Relaxed structures from a DFT study of the aqueous cleavage of the Zr-O bond of Zr(OH)F2-OZr(OH)3 (a cluster model of ZrO2) by acid hydrolysis with H3O⁺; 3 further explicit waters, hydrolysis

They can include metastable forms and fragments. Learned potentials proposed many of the starting structures.

The reactants' complex (2 F, 13 H, 9 O and 2 Zr atoms, charge +1, singlet), relaxed in B3LYP-D4 in a continuum of water:
26
pbc="F F F"
O 2.149 -0.466 -0.452
Zr 0.516 -1.221 -1.308
O 0.1 0.145 -2.732
O 0.931 -2.751 -2.455
O -1.076 -0.327 -0.175
Zr -1.039 0.388 1.859
O -0.343 -1.384 2.505
F -2.975 0.08 2.075
F -0.888 1.549 3.452
O -0.629 2.555 -1.757
O 1.16 0.923 1.573
O 0.061 -2.772 0.288
O -1.321 2.331 0.752
H 3.021 -0.885 -0.392
H -0.005 -0.007 -3.682
H 0.547 -3.581 -2.77
H 0.389 -1.511 3.127
H -0.346 1.685 -2.149
H -1.746 0.09 -0.741
H 0.66 -3.53 0.38
H 1.649 0.432 0.85
H -1.033 2.432 -0.214
H -0.077 -2.375 1.2
H 1.362 1.865 1.455
H -1.19 3.187 1.19
H 0.126 3.15 -1.88

The products' complex (2 F, 13 H, 9 O and 2 Zr atoms, charge +1, singlet), relaxed in B3LYP-D4 in a continuum of water:
26
pbc="F F F"
O -0.94 1.214 1.586
Zr -1.17 1.674 -0.378
O -2.594 3.042 -0.285
O 0.82 1.831 -0.7
O -1.773 -0.189 -0.89
Zr 1.674 -2.075 0.911
O 1.171 -3.416 2.231
F 2.263 -3.288 -0.539
F 3.485 -1.64 1.583
O 1.82 -0.577 -0.757
O 1.099 -0.268 2.077
O -1.236 2.217 -2.638
O -0.466 -2.058 0.311
H -1.604 1.27 2.288
H -2.663 3.919 -0.688
H 1.256 2.472 -1.281
H 0.582 -4.051 2.656
H 1.799 -0.874 -1.68
H -2.211 -0.404 -1.727
H 1.472 0.372 -0.739
H 1.788 0.316 2.428
H -0.672 1.738 -3.267
H -2.091 2.348 -3.078
H 0.27 0.306 1.913
H -1.104 -2.536 0.862
H -0.978 -1.341 -0.198

The reactants' complex (2 F, 13 H, 9 O and 2 Zr atoms, charge +1, singlet), relaxed in B3LYP-D4 in a continuum of water:
26
pbc="F F F"
O 3.213 -0.742 -1.055
Zr 1.25 -0.585 -0.91
O 1.431 0.594 -2.884
O 0.966 -2.33 -2.444
O 0.982 0.931 0.319
Zr -0.377 1.551 1.612
O -2.11 1.706 3.17
F 0.656 1.881 3.303
F -0.402 3.495 1.187
O -0.902 -0.251 -1.534
O -1.978 1.062 0.41
O 0.76 -1.992 0.461
O -0.406 -0.622 2.367
H 3.924 -0.877 -1.693
H 0.691 1.145 -3.187
H 0.222 -2.942 -2.32
H -3.023 1.867 2.881
H -1.252 -0.994 2.659
H 2.247 1.081 -3.081
H 0.912 -2.947 0.466
H -1.447 0.225 -0.816
H -0.009 -1.268 1.704
H -1.994 2.188 4.005
H -2.909 0.935 0.637
H 0.981 -2.114 -3.391
H -1.427 -0.995 -1.867
